TaMoO5 [C2/c]
functional: r2SCAN+U+rVV10
ρ: 7.04 g/cm^3
decomposition energy (negative if stable): 49 meV atom⁻¹